Simulation summary

| Formula | Space group | Case | Theory | ΔH_f [eV per atom] |
|---|---|---|---|---|
| Bi2LuYO8 | C2 | superlattice period 1 + 1 | SevenNet-l3i5 (machine-learned potential) | -2.0 |